First-principles data

interstitial H in amorphous In-Ga-Zn oxide (In:Ga:Zn = 5:1:3), 168-atom sample no. 2; HSE06 (relaxed in HSE06) (remark: a learned potential made the glass; not checked against measurements; the RPA puts such levels lower in energy); transition level below conduction band (+1/-1, between each charge's most stable site, counting only the hydride at -1): -0.98 eV; transition level below conduction band (+1/-1, between each charge's most stable site): -0.81 eV
N_O in a-InGaZnO4, four-coordinate oxygen site, bonds of 2.06, 2.21 and 2.24 Å to In and 2.16 Å to Zn before the defect is introduced; DFT-HSE06 (remark: a learned potential made the glass; not checked against measurements, and a related check on crystals missed; the RPA puts such levels lower in energy; one site in one model; includes a lasting rearrangement of the glass); transition level below conduction band (+1/-1): 1.33 eV
a-InGaZnO (In:Ga:Zn = 1:3:2) with one O atom replaced by N, O position, pre-defect bond distances (Å): 1.84 (Ga), 1.98 (Zn), 2.01 (Ga), 2.16 (Zn); HISS (remark: a learned potential made the glass; not checked against measurements, and a related check on crystals missed; a single hole may be bound too weakly; one site in one model); transition level below conduction band (+1/0): 1.08 eV; transition level below conduction band (0/-1): 1.70 eV; transition level above valence band (+1/0): 2.75 eV; transition level above valence band (0/-1): 2.13 eV
oxygen interstitial (O_i) in amorphous Ga-Zn oxide with Ga:Zn = 1:1, site with a peroxo group for q = 0, binding Ga (1.91 Å) and Zn (2.00 Å) through one O, Ga (1.89 Å) and Zn (2.32 Å) through the other; DFT-HSE06 (remark: a learned potential made the glass; not checked against measurements, and a related check on crystals missed; a single hole may be bound too weakly; one site in one model; a lower form of another sort isn't counted); transition level below conduction band (0/-1): 0.90 eV; transition level below conduction band (-1/-2): 2.06 eV; transition level above valence band (0/-1): 2.02 eV; transition level above valence band (-1/-2): 0.86 eV
oxygen interstitial (O_i) in a-In-Ga-Zn-O with In:Ga:Zn = 10:1:1, site relaxing to a peroxide at q = 0, d(O–Zn) = 2.10 Å and d(O–In) = 2.28 Å on the first O, d(O–In) = 2.18, 2.19, 2.37 Å on the second; HSE06 (relaxed in HSE06) (remark: a learned potential made the glass; not checked against measurements, and a related check on crystals missed; the RPA puts such levels lower in energy; one site in one model; includes a lasting rearrangement of the glass); transition level below conduction band (0/-2): 0.48 eV
oxygen interstitial (O_i) in a-In-Ga-Zn-O with In:Ga:Zn = 1:4:1, at a site where it rests at charge 0 as a peroxide ion, with O bonded to Ga at 2.06 Å, In at 2.26 Å, Zn at 2.29 Å, and O bonded to Ga at 1.97 Å, In at 2.17 Å; HISS (remark: a learned potential made the glass; not checked against measurements, and a related check on crystals missed; one site in one model); transition level below conduction band (0/-2): 1.61 eV; transition level above valence band (0/-2): 2.57 eV
oxygen interstitial (O_i) in a-In-Ga-Zn-O with In:Ga:Zn = 4:1:1, at a site where it rests at charge 0 as a peroxide ion, with O bonded to Zn at 2.08 Å, In at 2.16 Å, and O bonded to In at 2.18 Å, In at 2.31 Å, Zn at 2.36 Å; DFT-HSE06 (remark: a learned potential made the glass; not checked against measurements, and a related check on crystals missed; a single hole may be bound too weakly; one site in one model); transition level below conduction band (0/-1): 0.05 eV; transition level below conduction band (-1/-2): 0.90 eV; transition level above valence band (0/-1): 2.16 eV; transition level above valence band (-1/-2): 1.30 eV
substitutional N on the O site in amorphous In-Ga-O (In:Ga = 1:5), O site, d(Ga–O) = 1.85, 1.90, 1.91 Å in the defect-free cell; HSE06 (relaxed in HSE06) (remark: a learned potential made the glass; not checked against measurements, and a related check on crystals missed; one site in one model); transition level below conduction band (+1/0): 1.39 eV; transition level below conduction band (0/-1): 1.93 eV; transition level above valence band (+1/-1): 1.66 eV; transition level above valence band (+1/0): 1.93 eV; transition level above valence band (0/-1): 1.39 eV
oxygen interstitial (O_i) in amorphous In-Zn oxide with In:Zn = 1:1, at a site where it rests at charge 0 as a peroxide ion, with O bonded to Zn at 2.04 Å, In at 2.19 Å, In at 2.21 Å, and O bonded to Zn at 2.16 Å, In at 2.23 Å; DFT-HSE06 (remark: a learned potential made the glass; not checked against measurements, and a related check on crystals missed; the RPA puts such levels lower in energy; one site in one model); transition level below conduction band (0/-2): 0.58 eV
interstitial O2 in amorphous InGaZnO_x (In:Ga:Zn = 2:1:3), site bordering a void, molecular O2 with S = 1 for q = 0, O–Zn bond length 2.15 Å, other O without metal bonds; DFT-r2SCAN (remark: a learned potential made the glass; not checked against measurements, and a related check on crystals missed; one site in one model; in a larger cell the conduction band may take its electrons); transition level below conduction band (0/-2): 0.12 eV; transition level below conduction band (-1/-2): -0.10 eV
a-InGaZnO (In:Ga:Zn = 3:1:1) with one O atom replaced by N, threefold O site in the pristine host, with Ga at 1.83 Å and In at 2.07 and 2.20 Å; DFT-r2SCAN (remark: a learned potential made the glass; not checked against measurements, and a related check on crystals missed; the RPA puts such levels lower in energy; one site in one model; in a larger cell the conduction band may take its electrons); transition level below conduction band (+1/-1): 0.22 eV
amorphous indium zinc oxide (In:Zn = 1:3) with self-trapped holes forming a peroxide defect of charge +2, on atoms within a few Å of an O site at the top of the valence band, originally bonded to Zn at 1.96 Å, Zn at 2.03 Å, In at 2.17 Å, In at 2.18 Å; DFT-HSE06 (remark: a learned potential made the glass; not checked against measurements, and a related check on crystals missed; one site in one model); transition level below conduction band (+2/0): 1.25 eV; transition level above valence band (+2/0): 0.83 eV